Computed values

Formula & Symmetry & Case & Theory & Result \\
\hline
Zr2Ag3 & I4/mmm, No. 139 & Nb at the Zr position (NbZr), 1 in every 10 substituted & PBEsol+DMFT & largest persistent d-electron local moment in the paramagnet 0.127 μ_B; largest equal-time local magnetic moment of any d shell 1.789 μ_B \\
Co4Ni & Immm, No. 71 & (0 1 0) facet, 3.5-Å-thick slab & PBEsol+DMFT & largest persistent d-electron local moment in the paramagnet 1.344 μ_B; largest equal-time local magnetic moment of any d shell 1.779 μ_B; mass enhancement factor 4.253 \\
MnGe & P6/mmm, No. 191 & - & PBEsol+DMFT & largest persistent d-electron local moment in the paramagnet 1.816 μ_B; largest equal-time local magnetic moment of any d shell 2.546 μ_B \\
Zr6TiBi2 & P-62m, No. 189 & Hf at the Zr position (HfZr) (14-fold site), dopant: Hf, 8.33% & PBEsol+DMFT & largest persistent d-electron local moment in the paramagnet 0.092 μ_B; largest equal-time local magnetic moment of any d shell 1.643 μ_B \\